Calculated properties

Crystal  Case  Theory  Remark  Result
α-cristobalite SiO2(101) surface with 4.9 single silanols/nm²  etch step (*O)Si(CH3)3 + HF(g) + H2O(g) → *OH + H2O(g) + SiF(CH3)3(g) (HF breaking the last Si-O back bond, with H2O as the proton's relay), in-plane cell area of 1.63 nm²  RPBE//r2SCAN+rVV10  r2SCAN+rVV10 missed its lab check on barriers  activation barrier relative to the adsorbed reactants 1.71 eV; transition-state energy relative to the separated reactants 1.12 eV; backward activation energy Ea,b (adsorbed products as reference) 1.96 eV
Cl-terminated Si(100)-(2×1) (one Cl per dimer atom)  etch step (*O)2(*SiCl)SiCl → the surface without it + SiCl2(g) (SiCl2 leaving, with its neighbour's Cl; O inserted in two of its back bonds), in-plane cell area of 1.18 nm²  r2SCAN+rVV10  this method missed its lab check on barriers; a spin crossing wasn't calculated; for the first to leave a perfect terrace; its electronic state is in doubt; other bonds change too; the products lie above the transition state; the saddle covers only part of the step  activation energy Ea 2.98 eV
Ge(100)-(2×1) slab, one SH plus one H per dimer, every SH on the same row side  etch step (*Ge)2(*GeH)Ge(SH) + HCl(g) → (*Ge)2GeCl(SH) + *GeH2 (HCl breaking the Ge-Ge dimer bond), site Ge, bonds at the start: S 2.26 Å, Ge 2.45 Å, Ge 2.46 Å, Ge 2.50 Å, 1.28 nm² cell  r2SCAN+rVV10  this method missed its lab check on barriers; a lower path may exist  activation barrier relative to the adsorbed state 1.36 eV; transition-state energy relative to the separated reactants 1.04 eV; activation barrier in the reverse direction 1.45 eV
β-Si3N4(0001) facet functionalized with F at 6.0/nm² and NH at 6.0/nm²  ligand transfer F* + GeCl4 → Cl* + GeFCl3, which hands Cl to a top Si atom (originally bonded to 3 N and 1 F), cell area 1.50 nm²  r2SCAN+rVV10  this method missed its lab check on barriers  activation barrier relative to the adsorbed state 2.50 eV; transition-state energy relative to the separated reactants 2.09 eV; transition-state energy relative to the adsorbed products 1.87 eV; overall barrier height with desorption, max(Ej − Ei) for state j after state i 2.50 eV